Calculated properties

non-crystalline SiO$_{2}$ carrying 4.1 Si-CH$_{3}$ terminations per nm² of surface, O atom (in a molecule with no bond to the surface; bonded to H and S; donating an H bond to O) of intact adsorbed MeSO3H, coverage 0.69 per nm² by HSE06 ΔSCF on r2SCAN+rVV10 geometries (remark: not checked against measurements; one small patch, and a learned potential made the glass) => core-level O 1s binding-energy shift (relative to O bonded to H and S in gaseous MeSO3H) -2.02 eV
amorphous oxide of In and Ga in the atomic ratio 1:1, O atom (neighbours Ga at 1.82 Å (which has 4 O), Ga at 1.93 Å (5 O), In at 2.20 Å (5 O)), defect-free, quenched sample 2 by LAK ΔSCF on r2SCAN geometries (remark: not checked against measurements; a learned potential made the glass) => ΔE$_{B}$(O 1s) with respect to the pristine-film O average -0.03 eV
amorphous InGaZnO4, O atom (neighbours Ga at 1.86 Å (which has 4 O), Ga at 1.90 Å (4 O), Ga at 2.00 Å (5 O)), defect-free, quenched sample 4 by r2SCAN ΔSCF (remark: not checked against measurements; a learned potential made the glass) => ΔE$_{B}$(O 1s) with respect to the pristine-film O average 0.59 eV
amorphous In-Ga-Zn oxide (In:Ga:Zn = 2:2:1), O atom (neighbours In at 2.07 Å (which has 5 O), In at 2.09 Å (6 O), In at 2.12 Å (6 O)), defect-free, quenched sample 2 by LAK ΔSCF on r2SCAN geometries (remark: not checked against measurements; a learned potential made the glass) => ΔE$_{B}$(O 1s) with respect to the pristine-film O average -0.83 eV
SiO$_{2}$ on Si$_{0.75}$Ge$_{0.25}$(110) biaxially strained to the Si lattice constant, O atom (bonded to 2 Si at 1.61 to 1.62 Å with an angle of 153°; 2.5 Å from the defect's centre; 4.9 Å into the amorphous SiO2 from the interface) at an O vacancy (charge 0; 5.5 Å into the amorphous SiO2 from the interface) in a stack by PBEsol ΔSCF on HSE06 geometries (remark: atoms' shifts narrowly missed their lab check; one small model of the interface) => O 1s core-electron binding energy shift (ΔCEBE), zeroed at the interior average of the amorphous SiO$_{2}$ film without the defect -0.10 eV, initial-state component of the O 1s binding-energy shift, referenced to the average peak position inside the pristine a-SiO$_{2}$ 0.08 eV, final-state term in ΔE$_{B}$(O 1s), taking the interior mean of the defect-free amorphous SiO$_{2}$ as zero -0.18 eV
amorphous oxide of Ga and Zn in the atomic ratio 1:1, O atom (of a hydroxyl; neighbours Zn at 1.97 Å (which has 4 O), Zn at 1.98 Å (4 O), Zn at 2.26 Å (4 O); H at 0.973 Å; 0.97 Å from the defect) at interstitial H (charge -1; as a hydroxyl; nearest metals Zn at 2.5 Å, Ga at 2.6 Å, Zn at 2.6 Å, Zn at 2.6 Å and Zn at 2.6 Å) by HSE06 ΔSCF on r2SCAN geometries (remark: a learned potential made the glass; it may ionize in a larger cell; metals trap two of the electrons, and in HSE06 such forms are almost never as stable as charge +1; includes a lasting rearrangement of the glass; without the cell's charged background, about 0.2 eV higher per unit of positive charge) => ΔE$_{B}$(O 1s) with respect to the pristine-film O average 1.21 eV
amorphous HfO$_{2}$ sandwiched between TiN(001) electrodes, O atom (bonded to 2 Hf at 1.99 to 2.11 Å and 1 Ti at 2.11 Å; 2.1 Å into the amorphous HfO2 from the electrode's outer plane) in a stack by LAK ΔSCF on r2SCAN geometries (remark: atoms' shifts narrowly missed their lab check; one small model of the interface; the stack has a lower, rebuilt form; the shift's zero is unsure by a few tenths of an eV) => O 1s binding energy shift relative to the average in amorphous HfO$_{2}$ at 3 to 5.5 Å from the metal -0.67 eV
amorphous Al2O3 between W(110) electrodes with 6.2 more O per nm², O atom (bonded to 2 Al at 1.84 to 1.85 Å and 1 W at 2.17 Å; 3.1 Å from the defect's centre; 2.2 Å into the amorphous Al2O3 from the electrode's outer plane) at Al on W's site (in the electrode's outer plane) in a stack by LAK ΔSCF on r2SCAN geometries (remark: atoms' shifts narrowly missed their lab check; one small model of the interface; the stack has a lower, rebuilt form; includes a wider rearrangement of the stack) => change in the same atom's O 1s binding energy on introducing the defect -0.13 eV
α-Al$_{2}$O$_{3}$ (0001) (hydroxylated, bridging OH: 15.3 nm⁻²), O atom (in C2H6AlO3; bonded to C and O; accepting an H bond from O) of the adsorbed product of the step O-AlMe2* + O3 → O-AlMe(CH2-OOOH)* (earlier: AlMe3 monomer binds at O-H and loses Me as CH4), coverage 0.73 per nm² by PBEsol ΔSCF on r2SCAN+rVV10 geometries (remark: not checked against measurements; the product may have lower forms; less sure, as electrons probably drifted into a level that the hole pulls down) => ΔBE(O 1s) vs. O bonded to O in O$_{3}$(g) -4.26 eV
monoclinic hafnium(IV) oxide, Mg-for-Hf substitution (Mg$_{Hf}$), charge 0, atom: O with 1 O at 1.50 Å, 1 Mg at 2.06 Å and 1 Hf at 2.19 Å, 2.1 Å from the defect by r2SCAN ΔSCF (remark: such values missed their lab check) => oxygen 1s core-electron binding energy minus its value at the same site in the defect-free lattice 2.12 eV, O 1s core-level binding energy shift relative to the average over O sites in the perfect crystal 1.87 eV, initial-state term of ΔE$_{B}$(O 1s) (defective minus perfect crystal, same site) 1.99 eV, ΔE$_{B}$(O 1s) due to final-state effects (vs. the same site in the pristine host) 0.13 eV
hafnium zirconate in Pc, no. 7, S-for-O substitution (S$_{O}$), polar orthorhombic phase, Hf and Zr in alternate (001) planes, charge +2, on the O site with 2 Hf at 2.04 to 2.13 Å and 1 Zr at 2.17 Å, atom: O with 1 S at 1.70 Å, 1 Hf at 2.09 Å and 1 Zr at 2.23 Å, 1.7 Å from the defect by r2SCAN ΔSCF (remark: such values missed their lab check) => oxygen 1s core-electron binding energy minus its value at the same site in the defect-free lattice 2.46 eV, O 1s core-level binding energy shift relative to the average over O sites in the perfect crystal 2.24 eV, initial-state term of ΔE$_{B}$(O 1s) (defective minus perfect crystal, same site) 2.52 eV, ΔE$_{B}$(O 1s) due to final-state effects (vs. the same site in the pristine host) -0.06 eV
monoclinic HfO2(010) between W(110) electrodes with 5.6 more O per nm², O atom (bonded to 4 Hf at 2.10 to 2.22 Å; 3.2 Å from the defect's centre; 4.3 Å into the monoclinic HfO2(010) from the electrode's outer plane) at interstitial O (1.5 Å into the monoclinic HfO2(010) from the electrode's outer plane) in a stack by PBEsol ΔSCF on r2SCAN geometries (remark: atoms' shifts narrowly missed their lab check; one small model of the interface; the shift's zero is unsure by a few tenths of an eV) => ΔBE(O 1s) vs. the defect-free m-HfO$_{2}$(010) mean at 3–5.5 Å from the metal 0.41 eV, initial-state O 1s binding-energy shift with respect to the mean peak position 3–5.5 Å from the metal in monoclinic HfO$_{2}$(010) without the defect 0.37 eV, final-state relaxation contribution to the O 1s binding energy shift relative to the average for atoms 3 to 5.5 Å from the metal in pristine monoclinic HfO$_{2}$(010) 0.04 eV